Simulation summary

At the BLYP level, Rb2O4ICl in C2/m (remark: doubtful: it includes the strain energy of another functional's geometry) shows an energy of mixing from RbO2Cl and RbO2I in the Cmcm structure of 18.02 meV/atom.